DFT results

With r²SCAN+rVV10, we obtain for a Ti2InN(0001)/RbLaSe2(0001) stack (remark: this method failed a lab check: work of separation) a work of separation of 0.273 J/m².
With r²SCAN+rVV10, we obtain for a titanium monoselenide (10-10)/NbIr(101) stack a work of separation of 2.29 J/m², a shortest distance across of 2.44 Å and a contact potential of -0.403 eV.
With r²SCAN+rVV10, we obtain for Fm-3m Na2O(110) on Cmce BaSiN2(010) a work of separation of 0.737 J/m², a shortest distance across of 2.62 Å and an interface dipole of 0.880 eV.
Calculations on a sodium chloride (100)/scandium(III) selenide (001) stack, lattice match 2 with r²SCAN+rVV10 yield a work of separation of 0.347 J/m², a shortest distance across of 2.64 Å and an interface dipole of -1.38 eV.
With r²SCAN+rVV10, we obtain for the cobalt(0001)–zircon-type yttrium orthovanadate (100) interface (remark: this method failed a lab check: a work of adhesion's change between two substrates) a work of separation of 0.950 J/m², a work of adhesion (at most twice the metal's surface energy) of 0.954 J/m² and a contact angle of 129 degrees.
With r²SCAN+rVV10, we obtain for Fm-3m Au(110) on Fm-3m Fe3Al(110) a work of separation of 3.24 J/m², a shortest distance across of 2.62 Å and a contact potential of 0.213 eV.
Calculations on a potassium chloride (100)/cobalt(II) fluoride (100) stack, lattice match 2 with r²SCAN+rVV10 yield a work of separation of 0.298 J/m², a shortest distance across of 2.50 Å and an interface dipole of -1.39 eV.
With r²SCAN+rVV10, we obtain for P4/nmm SmSF(001) on F-43m InAs(100) a work of separation of 0.315 J/m², a shortest distance across of 2.88 Å and an interface dipole of 0.228 eV.
With r²SCAN+rVV10, we obtain for an Y2BiO2(001)/LiZn(100) stack a work of separation of 1.59 J/m², a shortest distance across of 2.63 Å and a contact potential of 1.60 eV.
Calculations on Fm-3m NaCl(100) on P4/nmm PrSF(001), fit 2 with r²SCAN+rVV10 yield a work of separation of 0.220 J/m², a shortest distance across of 3.10 Å and an interface dipole of -0.659 eV.
With r²SCAN+rVV10, we obtain for a pentaniobium trisilicide (100)/sodium fluoride (100) stack (remark: this method failed a lab check: work of separation) a work of separation of 0.719 J/m².
With r²SCAN+rVV10, we obtain for a magnesium(0001)/HoTl(110) stack, lattice match 2 a work of separation of 1.41 J/m², a shortest distance across of 2.87 Å and a contact potential of 0.0122 eV.
With r²SCAN+rVV10, we obtain for a cadmium bromide (0001) [4H polytype]/PbTi3O7(001) stack a work of separation of 0.340 J/m², a shortest distance across of 3.04 Å and an interface dipole of -0.574 eV.
With r²SCAN+rVV10, we obtain for Fm-3m NaCl(100) on F-43m ZnS(110) a work of separation of 0.211 J/m², a shortest distance across of 2.53 Å and an interface dipole of -0.917 eV.
Calculations on a tungsten carbide (10-10)/nickel monoaluminide (111) stack, lattice match 3 with r²SCAN+rVV10 yield a work of separation of 4.16 J/m², a shortest distance across of 1.90 Å and a contact potential of 1.01 eV.
Calculations on a titanium dioxide (110) (P42/mnm)/cadmium tin phosphide (101) stack with r²SCAN+rVV10 yield a work of separation of 0.580 J/m², a shortest distance across of 2.31 Å and an interface dipole of 0.407 eV.
Calculations on a ruthenium aluminide (110)/sodium chloride (100) stack, lattice match 2 with r²SCAN+rVV10 (remark: this method failed a lab check: work of separation) yield a work of separation of 0.440 J/m².
Calculations on a calcium fluoride (110)/silver tetrafluoroaurate (110) stack, lattice match 2 with r²SCAN+rVV10 yield a work of separation of 0.707 J/m², a shortest distance across of 2.31 Å and an interface dipole of 0.0461 eV.
With r²SCAN+rVV10, we obtain for a hexagonal boron nitride (0001)/lithium oxide (111) stack a work of separation of 0.314 J/m², a shortest distance across of 2.64 Å and an interface dipole of -0.146 eV.
With r²SCAN+rVV10, we obtain for a molybdenum trioxide (100)/tin monoxide (001) stack a work of separation of 0.743 J/m², a shortest distance across of 2.99 Å and an interface dipole of 2.53 eV.
With r²SCAN+rVV10, we obtain for a silver pertechnetate (112)/yttrium niobate (22-1) stack a work of separation of 1.47 J/m², a shortest distance across of 2.40 Å and an interface dipole of 0.0309 eV.
Calculations on Pnma Pt2Ge3(100) on I41/a NbO2(100) with r²SCAN+rVV10 (remark: this method failed a lab check: work of separation) yield a work of separation of 1.14 J/m².
Calculations on a gallium antimonide (110)/niobium iron antimonide (110) stack with r²SCAN+rVV10 yield a work of separation of 2.45 J/m², a shortest distance across of 2.51 Å and an interface dipole of -0.117 eV.
Calculations on a tetragonal zirconia(001)/gallium arsenide (100) stack with r²SCAN+rVV10 yield a work of separation of 0.484 J/m², a shortest distance across of 1.97 Å and an interface dipole of -0.478 eV.